Q: What does GGA-PBEsol give for a neutral vacancy on the Ta sublattice in TaV2Fe3 in #123 (24-atom cell) (remark: doubtful)?
A: The density of states within about 0.4 eV of the Fermi level is 1.177 states/eV per atom.

Q: What does HSE12 give for a (100)-oriented KFeAgF6 surface in #5 (11.8 Å film)?
A: The computed band gap is 3.1 eV.

Q: What does r2SCAN+rVV10 give for a neutral vacancy on the Mn sublattice in V3MnGa2C2 in #156 (32-atom cell, from the pure elements) (remark: doubtful: it includes the strain energy of another functional's geometry)?
A: The formation energy is 2.6 eV.

Q: What does rVV10 give for a freestanding sheet of InGa5Te3Se3 in #8 (2 layers) (remark: doubtful)?
A: The ionization potential is 5.2 eV.

Q: What does r²SCAN give for A15 V3Si in Pm-3n?
A: The density of states within about 0.4 eV of the Fermi level is 1.181 states/eV per atom.

Task: estimate the r²SCAN result for Nb at the Zr position in Zr3Au3Cu2 in #189 (1 in 9).
Answer: substitution energy 1.2 eV

Q: What does GGA-PBEsol give for a (101)-oriented CuAl5 surface in #123 (10.9 Å film) (remark: doubtful)?
A: The density of states within about 0.2 eV of the Fermi level is 0.368 states/eV per atom.

Q: What does LDA give for RuPtO4 in #109?
A: The density of states within about 0.4 eV of the Fermi level is 0.477 states/eV per atom.

Q: What does r2SCAN+rVV10 give for a neutral vacancy on the Hf sublattice (site 3 of 3) in Hf10Ge7 in #162 (34-atom cell)?
A: The density of states within about 0.4 eV of the Fermi level is 0.528 states/eV per atom.

Task: estimate the r²SCAN result for a neutral Ta vacancy (14-fold site) in Zr2Ta3Si4 in P21/c (36-atom cell, from the pure elements).
Answer: formation energy 3.3 eV

Q: What does GGA-PBEsol give for ZrTiN2 in #5?
A: The density of states within about 0.4 eV of the Fermi level is 0.391 states/eV per atom.

Task: estimate the r²SCAN result for a neutral vacancy on the Zr sublattice (site 2 of 3) in Zr8CO3 in #12 (36-atom cell, from the pure elements).
Answer: formation energy 2.8 eV